Calculated properties

AgIn8 in I4/mmm, (100) surface, 9.8 Å film
functional: hybrid DFT (HSE06)
computed bandgap: 0.0 eV